{"formula": "cubic Au3NaGe", "sg": "Pa-3, #205", "xc": "r2SCAN", "D(EF) [per eV per atom]": 0.11}
{"formula": "monoclinic BiAgCaS3", "sg": "P2_1/m, #11", "xc": "r2SCAN", "4d-projected electron count per Ag site in the occupied bands": 9.8, "occupied Ag 4d band centre relative to the VBM [eV]": -3.80, "6s-projected electron count per Bi site in the occupied bands": 2.0, "occupied Bi 6s band centre relative to the VBM [eV]": -10.40, "6p-projected electron count per Bi site in the occupied bands": 2.2, "3p-projected electron count per S site in the occupied bands": 5.0}
{"formula": "RhSbBr6", "sg": "C2", "xc": "r2SCAN+rVV10", "occupied Br 4p band centre relative to the VBM [eV]": -2.90}
{"formula": "monoclinic Pu2CdRb3O9", "sg": "Cm, #8", "xc": "HSE06", "calculated Eg (direct) [eV]": 2.40}
{"formula": "orthorhombic AlMg3", "sg": "Imm2, #44", "xc": "r2SCAN", "average QTAIM atomic volume of Mg [Å3]": 9.7, "average QTAIM atomic volume of Al [Å3]": 41.5}
{"formula": "NaAsF6", "sg": "Fm-3m", "xc": "r2SCAN", "sodium electric field gradient (Vzz) [×10²¹ V/m²]": 0.00, "arsenic electric field gradient (Vzz) [×10²¹ V/m²]": 0.00, "fluorine electric field gradient (Vzz) [×10²¹ V/m²]": 20.2, "quadrupole asymmetry parameter for fluorine": 0.00}
{"formula": "triclinic Ra2CuMnP4O14", "sg": "P1, #1", "xc": "r2SCAN+U", "magnitude of the Cu spin magnetic moment with spin-orbit coupling [Bohr magnetons]": 0.71, "magnitude of the Mn spin magnetic moment with spin-orbit coupling [Bohr magnetons]": 4.14}
{"formula": "CoPtCuGa", "sg": "F-43m", "xc": "r2SCAN", "ħω_p [eV]": 5.47, "rms Fermi velocity ⟨v_F²⟩^(1/2) [×10⁵ m/s]": 6.88, "resistivity–mean free path product (ρλ) [×10⁻¹⁶ Ω m²]": 11.7}
{"formula": "tetragonal Cu2Sc2Sb", "sg": "P4/mbm, #127", "xc": "r2SCAN", "closest Cu–Cu contact distance [Å]": 2.39, "nearest-neighbour Cu–Sb distance [Å]": 2.70, "nearest-neighbour Sc–Cu distance [Å]": 2.79}
{"formula": "monoclinic Mn5HgCl12", "sg": "C2/m, #12", "xc": "r2SCAN+U+rVV10", "cell volume per atom [Å³ per atom]": 23.3}
{"formula": "Zr2Pt9In", "sg": "P4/mmm", "xc": "r2SCAN", "ε1 at 633 nm": 11, "imaginary part of the relative permittivity at 633 nm": 39}
{"formula": "rhombohedral Al9CaSr4", "sg": "R-3m, #166", "xc": "r2SCAN", "average QTAIM atomic volume of Sr [Å3]": 20.0, "average QTAIM atomic volume of Ca [Å3]": 18.6, "average QTAIM atomic volume of Al [Å3]": 27.7}